Calculated properties

According to LDA, BiSbSeTe2 (space group Pm) has a shear modulus (VRH average) of 23.97 GPa, a modulus of elasticity (Hill average) of 59.60 GPa and an isotropic Poisson ratio (VRH) of 0.243. According to PET-OMat-S (machine-learned potential), TiWO5 (space group Pmn21) has a shear modulus (VRH average) of 60.82 GPa, a modulus of elasticity (Hill average) of 161.7 GPa, an isotropic Poisson ratio (VRH) of 0.330, a polycrystalline P-wave velocity of 6.627 km/s, a polycrystalline transverse sound velocity of 3.341 km/s and a Debye temperature from elastic constants of 467.6 K. At the PET-MAD-S 1.6+D3(BJ) (machine-learned potential) level, monoclinic NbMoReS<sub>6</sub> (space group Cm) shows a shear modulus (VRH average) of 33.43 GPa, a modulus of elasticity (Hill average) of 82.47 GPa and an isotropic Poisson ratio (VRH) of 0.234. According to PET-OMat-S (machine-learned potential), cubic Mn<sub>3</sub>VFe<sub>4</sub>Co<sub>4</sub>Si<sub>4</sub> (space group P-43m) has a shear modulus (VRH average) of 100.8 GPa, a modulus of elasticity (Hill average) of 260.4 GPa, a Γ-point frequency of the computational cell's topmost phonon branch of 377.6 1/cm, a ΔE<sub>mix</sub> vs. F-43m VFeCoSi and F-43m MnFeCoSi of -6.412 meV/atom, an isotropic Poisson ratio (VRH) of 0.292 and a polycrystalline P-wave velocity of 6.821 km/s. At the r²SCAN level, rock-salt ScN (space group Fm-3m) shows a shear modulus (VRH average) of 167.6 GPa, a modulus of elasticity (Hill average) of 398.1 GPa, a stiffness matrix element C11 of 417.1 GPa, a stiffness matrix element C12 of 109.9 GPa, a stiffness matrix element C44 of 177.7 GPa and an isotropic Poisson ratio (VRH) of 0.188. At the MACE-MPA-0 (machine-learned potential) level, monoclinic YGaSc<sub>2</sub>Al<sub>2</sub>N<sub>6</sub> (space group C2) shows a shear modulus (VRH average) of 91.08 GPa, a modulus of elasticity (Hill average) of 236.2 GPa, a Γ-point frequency of the computational cell's topmost phonon branch of 649.3 1/cm and a ΔE<sub>mix</sub> vs. Imm2 YScAlN<sub>3</sub> and Imm2 GaScAlN<sub>3</sub> of -5.722 meV/atom. At the PET-OMat-S (machine-learned potential) level, rhombohedral Mo<sub>4</sub>AlCrN<sub>6</sub> (space group R3) shows a shear modulus (VRH average) of 163.1 GPa, a modulus of elasticity (Hill average) of 416.4 GPa, a Γ-point frequency of the computational cell's topmost phonon branch of 647.2 1/cm, an isotropic Poisson ratio (VRH) of 0.277, a polycrystalline P-wave velocity of 8.184 km/s and a polycrystalline transverse sound velocity of 4.548 km/s. According to GGA-PBE, monoclinic ZnSnO<sub>3</sub> (space group C2/m) has a shear modulus (VRH average) of 32.90 GPa, a modulus of elasticity (Hill average) of 85.54 GPa, an isotropic Poisson ratio (VRH) of 0.300, a polycrystalline P-wave velocity of 4.612 km/s and a polycrystalline transverse sound velocity of 2.465 km/s. At the SevenNet-l3i5 (machine-learned potential) level, Sb4S3Te3 (space group C2/m) shows a shear modulus (VRH average) of 9.15 GPa, a modulus of elasticity (Hill average) of 22.55 GPa and a Γ-point frequency of the computational cell's topmost phonon branch of 249.0 1/cm. According to GGA-PBE, MgGe2O5 (space group Cmcm) has a shear modulus (VRH average) of 71.75 GPa, a modulus of elasticity (Hill average) of 187.1 GPa, an isotropic Poisson ratio (VRH) of 0.304, a polycrystalline P-wave velocity of 7.372 km/s, a polycrystalline transverse sound velocity of 3.911 km/s and a Debye temperature from elastic constants of 584.3 K. According to EAM (force field), Fe3PtPdNi (space group Amm2) has a shear modulus (VRH average) of 48.82 GPa, a modulus of elasticity (Hill average) of 132.8 GPa, an isotropic Poisson ratio (VRH) of 0.360, a polycrystalline P-wave velocity of 4.351 km/s, a polycrystalline transverse sound velocity of 2.035 km/s and a Debye temperature from elastic constants of 294.8 K. At the MACE-MPA-0 (machine-learned potential) level, Y2ScInN4 (space group Cm) shows a shear modulus (VRH average) of 99.74 GPa and a modulus of elasticity (Hill average) of 246.3 GPa. At the MACE-MPA-0 (machine-learned potential) level, Mo3Fe3Al2C2 (space group P-4m2) shows a shear modulus (VRH average) of 91.00 GPa, a modulus of elasticity (Hill average) of 240.8 GPa, a stiffness matrix element C11 of 393.4 GPa, a stiffness matrix element C12 of 145.5 GPa, a stiffness matrix element C13 of 145.1 GPa and a stiffness matrix element C33 of 382.5 GPa. According to MACE-MPA-0 (machine-learned potential), hexagonal LuThAl<sub>6</sub> (space group P-6m2) has a shear modulus (VRH average) of 35.45 GPa, a modulus of elasticity (Hill average) of 93.41 GPa, a Γ-point frequency of the computational cell's topmost phonon branch of 325.7 1/cm, a ΔE<sub>mix</sub> vs. P63/mmc ThAl<sub>3</sub> and P63/mmc LuAl<sub>3</sub> of 28.40 meV/atom, an isotropic Poisson ratio (VRH) of 0.318 and a polycrystalline P-wave velocity of 4.769 km/s. At the MACE-MPA-0 (machine-learned potential) level, Sr2PbMgNb2O9 (space group P-3m1) shows a shear modulus (VRH average) of 69.11 GPa, a modulus of elasticity (Hill average) of 176.2 GPa, a stiffness matrix element C11 of 229.4 GPa, a stiffness matrix element C12 of 87.32 GPa, a stiffness matrix element C13 of 80.66 GPa and a stiffness matrix element C33 of 219.3 GPa. At the PET-MAD-S 1.6 (machine-learned potential) level, hexagonal Hf<sub>3</sub>Rh<sub>3</sub>SiGe<sub>2</sub> (space group P-6) shows a shear modulus (VRH average) of 82.55 GPa, a modulus of elasticity (Hill average) of 211.3 GPa, a Γ-point frequency of the computational cell's topmost phonon branch of 372.3 1/cm, an isotropic Poisson ratio (VRH) of 0.280, a polycrystalline P-wave velocity of 4.804 km/s and a polycrystalline transverse sound velocity of 2.657 km/s. According to GGA-PBEsol, ordered In0.25Ga0.25Al0.5As0.5Sb0.5 (space group Fmm2) has a shear modulus (VRH average) of 30.70 GPa, a modulus of elasticity (Hill average) of 78.20 GPa, a Γ-point frequency of the computational cell's topmost phonon branch of 331.6 1/cm and a ΔE<sub>mix</sub> vs. Pmm2 GaAlAsSb and Pmm2 InAlAsSb of -1.303 meV/atom. At the PET-OMat-S (machine-learned potential) level, hexagonal TaNbN<sub>2</sub> (space group P-6m2) shows a shear modulus (VRH average) of 217.7 GPa, a modulus of elasticity (Hill average) of 535.8 GPa, a stiffness matrix element C11 of 615.0 GPa, a stiffness matrix element C12 of 192.8 GPa, a stiffness matrix element C13 of 151.4 GPa and a stiffness matrix element C33 of 770.9 GPa. According to PET-OMat-S (machine-learned potential), trigonal AuYSe<sub>2</sub> (space group P3m1) has a shear modulus (VRH average) of 10.03 GPa, a modulus of elasticity (Hill average) of 26.97 GPa, a stiffness matrix element C11 of 64.10 GPa, a stiffness matrix element C12 of 42.57 GPa, a stiffness matrix element C13 of 24.02 GPa and a stiffness matrix element C33 of 21.33 GPa. According to GGA-PBEsol, beta-Sn<sub>3</sub>N<sub>4</sub> has a shear modulus (VRH average) of 31.38 GPa, a modulus of elasticity (Hill average) of 86.29 GPa, a stiffness matrix element C11 of 142.8 GPa, a stiffness matrix element C12 of 108.9 GPa, a stiffness matrix element C13 of 71.42 GPa and a stiffness matrix element C33 of 257.8 GPa. Experimentally, Sn3N4 (γ, spinel, Fd-3m) has a shear modulus of 64 GPa (nanoindentation). According to SevenNet-0+D3(BJ) (machine-learned potential), Li3PSe3S (space group Cm) has a shear modulus (VRH average) of 5.07 GPa, a modulus of elasticity (Hill average) of 14.25 GPa, a Γ-point frequency of the computational cell's topmost phonon branch of 440.7 1/cm, a ΔE<sub>mix</sub> vs. I-42m Li<sub>3</sub>PS<sub>4</sub> and I-42m Li<sub>3</sub>PSe<sub>4</sub> of 1.835 meV/atom, an isotropic Poisson ratio (VRH) of 0.404 and a polycrystalline P-wave velocity of 3.143 km/s. According to MACE-MPA-0 (machine-learned potential), zincblende CdO has a shear modulus (VRH average) of 17.80 GPa, a modulus of elasticity (Hill average) of 50.08 GPa, a stiffness matrix element C11 of 100.0 GPa, a stiffness matrix element C12 of 83.83 GPa, a stiffness matrix element C44 of 29.96 GPa and an isotropic Poisson ratio (VRH) of 0.406. At the PET-OMat-S (machine-learned potential) level, monoclinic Ga<sub>5</sub>P<sub>2</sub>NAs<sub>2</sub> (space group Pm) shows a shear modulus (VRH average) of 45.00 GPa, a modulus of elasticity (Hill average) of 112.2 GPa, a Γ-point frequency of the computational cell's topmost phonon branch of 527.3 1/cm and a ΔE<sub>mix</sub> vs. R3m Ga<sub>5</sub>P<sub>3</sub>As<sub>2</sub> and R3m Ga<sub>5</sub>N<sub>3</sub>As<sub>2</sub> of 42.11 meV/atom. According to PET-OMat-S+D3(BJ) (machine-learned potential), rhombohedral PbSnI<sub>4</sub> (space group R-3m) has a shear modulus (VRH average) of 6.26 GPa, a modulus of elasticity (Hill average) of 16.22 GPa, a stiffness matrix element C11 of 24.37 GPa, a stiffness matrix element C12 of 9.91 GPa, a stiffness matrix element C13 of 8.38 GPa and a stiffness matrix element C33 of 17.97 GPa.